Simulation summary

rev-vdW-DF2 gives the decomposition of surface-bound SiHCl3 to surface-bound SiHCl2 and chlorine adatom on Mo(321) (remark: this method missed its lab check; it probably has a faster way to split; the saddle is mainly another motion than the bond's breaking; further bonds break past the saddle) an energy barrier for the surface reaction from the adsorbed initial state of 0.21 eV and a transition-state level on the energy profile, with the gas-phase reactant as zero of -0.67 eV.

HSE gives Y_Hf in tetragonal HfSiO4 in I4_1/amd, #141 (with the pure elements as reservoirs) (remark: a lower state may be missing; a hybrid suits this metal reservoir poorly; not checked against measurements) a formation energy with the Fermi level at midgap of 0.26 eV, a preferred defect charge q with the electron chemical potential at mid-gap of -1 e, a formation energy E_f of the defect with charge +1 for a Fermi level at the top of the valence band of 3.12 eV and a formation energy E_f of the defect with charge -1 for a Fermi level at the top of the valence band of 3.87 eV.